compound	case	theory	remark	mean polar displacement of Ti along a [Å]	mean polar displacement of Ti along b [Å]	mean polar displacement of Ti along c [Å]
(Ba, H) co-doped rutile TiO2 (1 Ti-site Ba and 2 interstitial H in 16 f.u.)	lowest arrangement found, stress-free, space group P1, the ideal rutile cell's axes a ≤ b	LDA	not checked against measurements; the rutile cell is partly reconstructed; the rutile cell can't hold a distortion that may lower it; undoped rutile TiO2 comes out much too soft; includes local shifts around the defects	0.061	0.048	0.018